Task: estimate the a collision-limit estimate on ωB97M-V//PBE0-D3(BJ) result for the gas-phase reaction CHBr3 → CHBr2 + Br (remark: not checked against measurements).
Answer: log10 of the upper-bound first-order rate constant (s⁻¹) in the high-pressure limit at 200 °C -9.3, log10 of the upper-bound first-order rate constant (s⁻¹) in the high-pressure limit at 300 °C -4.6 and log10 of the upper-bound first-order rate constant (s⁻¹) in the high-pressure limit at 400 °C -1.3

Task: estimate the a collision-limit estimate on ωB97M(2)//PBE0-D3(BJ) result for the gas-phase reaction SeCl(OSiMe3) → SeCl + OSiMe3 (remark: not checked against measurements).
Answer: log10 of the upper-bound first-order rate constant (s⁻¹) in the high-pressure limit at 200 °C -13.3, log10 of the upper-bound first-order rate constant (s⁻¹) in the high-pressure limit at 300 °C -7.7 and log10 of the upper-bound first-order rate constant (s⁻¹) in the high-pressure limit at 400 °C -3.8

Q: What does a collision-limit estimate on CCSD(T)//PBE0-D3(BJ) give for the gas-phase reaction SiMe(NH2)3 → Si(NH2)3 + Me (remark: not checked against measurements)?
A: The log10 of the upper-bound first-order rate constant (s⁻¹) in the high-pressure limit at 200 °C is -24.7, the log10 of the upper-bound first-order rate constant (s⁻¹) in the high-pressure limit at 300 °C is -17.1 and the log10 of the upper-bound first-order rate constant (s⁻¹) in the high-pressure limit at 400 °C is -11.8.

Task: estimate the a collision-limit estimate on r²SCAN-D4//PBE0-D3(BJ) result for the gas-phase reaction [Al(NHMe)3]2 → 2 Al(NHMe)3 (remark: not checked against measurements).
Answer: log10 of the upper-bound first-order rate constant (s⁻¹) in the high-pressure limit at 200 °C -4.6, log10 of the upper-bound first-order rate constant (s⁻¹) in the high-pressure limit at 300 °C -0.2 and log10 of the upper-bound first-order rate constant (s⁻¹) in the high-pressure limit at 400 °C 2.8

Task: estimate the a collision-limit estimate on CCSD(T)//PBE0-D3(BJ) result for the gas-phase reaction Zn(nPr)Cl → ZnCl + nPr (remark: not checked against measurements).
Answer: log10 of the upper-bound first-order rate constant (s⁻¹) in the high-pressure limit at 200 °C -15.8, log10 of the upper-bound first-order rate constant (s⁻¹) in the high-pressure limit at 300 °C -9.8 and log10 of the upper-bound first-order rate constant (s⁻¹) in the high-pressure limit at 400 °C -5.5

Q: What does a collision-limit estimate on ωB97M(2)//PBE0-D3(BJ) give for the gas-phase reaction B(iBu)Cl2 → BCl2 + iBu (remark: not checked against measurements)?
A: The log10 of the upper-bound first-order rate constant (s⁻¹) in the high-pressure limit at 200 °C is -28.8, the log10 of the upper-bound first-order rate constant (s⁻¹) in the high-pressure limit at 300 °C is -20.3 and the log10 of the upper-bound first-order rate constant (s⁻¹) in the high-pressure limit at 400 °C is -14.3.

Q: What does a collision-limit estimate on ωB97M-V//PBE0-D3(BJ) give for the gas-phase reaction [Mg(OiPr)2]2 → 2 Mg(OiPr)2 (remark: not checked against measurements)?
A: The log10 of the upper-bound first-order rate constant (s⁻¹) in the high-pressure limit at 200 °C is -11.3, the log10 of the upper-bound first-order rate constant (s⁻¹) in the high-pressure limit at 300 °C is -5.6 and the log10 of the upper-bound first-order rate constant (s⁻¹) in the high-pressure limit at 400 °C is -1.7.

Task: estimate the a collision-limit estimate on r²SCAN-D4//PBE0-D3(BJ) result for the gas-phase reaction RuCpCl(CO)2 → RuCl(CO)2 + Cp (remark: not checked against measurements).
Answer: log10 of the upper-bound first-order rate constant (s⁻¹) in the high-pressure limit at 200 °C -13.9, log10 of the upper-bound first-order rate constant (s⁻¹) in the high-pressure limit at 300 °C -7.8 and log10 of the upper-bound first-order rate constant (s⁻¹) in the high-pressure limit at 400 °C -3.6

Task: estimate the a collision-limit estimate on PBE0-D3(BJ) result for the gas-phase reaction Hf(NMe2)(OiPr)3 → Hf(OiPr)3 + NMe2 (remark: not checked against measurements).
Answer: log10 of the upper-bound first-order rate constant (s⁻¹) in the high-pressure limit at 200 °C -19.5, log10 of the upper-bound first-order rate constant (s⁻¹) in the high-pressure limit at 300 °C -12.5 and log10 of the upper-bound first-order rate constant (s⁻¹) in the high-pressure limit at 400 °C -7.6

Q: What does a collision-limit estimate on ωB97M-V//PBE0-D3(BJ) give for the gas-phase reaction [Ge(NMe2)2]2 → 2 Ge(NMe2)2 (remark: not checked against measurements)?
A: The log10 of the upper-bound first-order rate constant (s⁻¹) in the high-pressure limit at 200 °C is 10.7 and the log10 of the upper-bound first-order rate constant (s⁻¹) in the high-pressure limit at 300 °C is 12.2.

Task: estimate the a collision-limit estimate on r²SCAN-D4//PBE0-D3(BJ) result for the gas-phase reaction Be(OH)2 → Be(OH) + OH (remark: not checked against measurements).
Answer: log10 of the upper-bound first-order rate constant (s⁻¹) in the high-pressure limit at 200 °C -43.5, log10 of the upper-bound first-order rate constant (s⁻¹) in the high-pressure limit at 300 °C -32.9 and log10 of the upper-bound first-order rate constant (s⁻¹) in the high-pressure limit at 400 °C -25.4

Task: estimate the a collision-limit estimate on ωB97M-V//PBE0-D3(BJ) result for the gas-phase reaction Si2H6 → SiH3 + SiH3 (remark: not checked against measurements).
Answer: log10 of the upper-bound first-order rate constant (s⁻¹) in the high-pressure limit at 200 °C -17.7, log10 of the upper-bound first-order rate constant (s⁻¹) in the high-pressure limit at 300 °C -11.5 and log10 of the upper-bound first-order rate constant (s⁻¹) in the high-pressure limit at 400 °C -7.2